compound & case & theory & remark & result \\
\hline
Sc-doped polar orthorhombic HfO₂ (Pca2₁) with Sc on 6.25% of cation sites and charge-compensating vacancies on 1.56% of O sites & (111) film, +3% biaxial strain, Hf₃₀Sc₂O₆₃ SQS cell, homogeneous polarization switching via Pbcm with O crossing the cation planes & DFT-PBEsol & the same calculation in r2SCAN+rVV10 missed its lab check; real films switch at far lower fields & homogeneous-switching coercive field from the path's steepest slope, forward 19.4 MV/cm; backward intrinsic coercive field (maximum-slope estimate from the switching path) 19.4 MV/cm \\
monoclinic zirconium(IV) oxide & Y at the Zr position next to C at the O position, charge +3, on the O site with 3 Zr at 2.05 to 2.16 Å, atom: C with 2 O at 1.30 to 1.33 Å and 2 Zr at 2.45 to 2.62 Å, part of the defect & r2SCAN ΔSCF & such values missed their lab check; less sure, as charge may have moved towards the hole & C 1s core-level shift with respect to the carbon interstitial in the +4 charge state -3.26 eV; final-state relaxation contribution to the C 1s BE shift (reference: C interstitial at charge +4) -0.48 eV \\
non-crystalline In–Ga–Zn oxide with [In]:[Ga]:[Zn] = 1:4:1 & Zn atom (neighbours O at 1.90, 1.95, 2.01, 2.24 and 2.33 Å; nearest metal Ga at 2.83 Å), undefected host, quenched structure no. 8 & DFT-r2SCAN & not checked against measurements; a learned potential made the glass & Zn 1s binding energy shift in the initial-state approximation, relative to the Zn mean in the pristine film -0.49 eV \\
2H-molybdenum(IV) selenide & I at the Se position & DD-RSH-CAM & a charge may not be stable; this method missed its lab check & lowest value of q among the stable charge states -1 e \\
adsorbed CHCHCCHCH → adsorbed CHCHCCHC + adsorbed H on η2-CuAl(001) with Al/Cu termination, lattice axes labelled so that b < c < a & - & rev-vdW-DF2 & - & C-H bond length in the transition state (breaking bond) 1.93 Å; TS imaginary mode frequency with a frozen slab (absolute value) 656 1/cm; q_ads(TS), net Bader charge -2.82 e; ZPVE correction to the forward barrier height -0.17 eV \\
coherent Ir(111)/Ru(0001) interface doped with Co & solute coverage 1 atom per 0.77 nm², 1:1 coincidence cell, 0° rotation, Ru strained 0.5% and 0.5% & DFT-r2SCAN & not checked against measurements; an idealized interface, with no sites tried inside the Ru & E_seg at the most favorable segregation site, relative to a substitutional site in bulk Ir (negative if bound) 0.03 eV \\
aqueous cleavage of the Si-Si bond of Si(OSiH3)2(SiH3)-SiH3 (a cluster model of silicon under its native oxide) by F⁻ & plus 3 explicit H2O, etchant conc. 1 M, proceeding associatively & ωB97M-V/C-PCM//B3LYP-D4 & this method missed its lab check & ΔG‡ for Si-O bond formation via TS3 measured from the separated reactants at 25 °C 49.3 kJ/mol; relative free energy ΔG of the bond-cleaved intermediate Int3 bearing a new group on the centre at 25 °C (separated reactants taken as zero) 46.5 kJ/mol \\
TiN(111) surface with every next-layer N site occupied by NH & reaction N-H* + ZrCl4 → N-ZrCl3* + HCl (first ligand exchange), periodic surface cell, 0.93 nm² & RPBE//r2SCAN+rVV10 & r2SCAN+rVV10 missed its lab check on barriers & activation energy from the adsorbed state 0.47 eV; transition state energy with respect to the isolated reactants 0.79 eV; ΔE‡_rev (adsorbed products) 0.74 eV; overall activation energy, largest rise from any state to a later one, with desorption included 0.79 eV \\